At the r²SCAN level, NaCuMnTe2 in Fdd2 shows a volumetric mass density of 4.88 g cm⁻³, an energy relative to competing phases of 66 meV atom⁻¹ and an energy of cohesion of 3.10 eV atom⁻¹.

According to r²SCAN, tetragonal Al9Fe8Nb3 in P4/mmm, no. 123 has a volumetric mass density of 5.93 g cm⁻³, an energy of cohesion of 4.62 eV atom⁻¹ and a DOS at EF of 0.515 per eV per atom.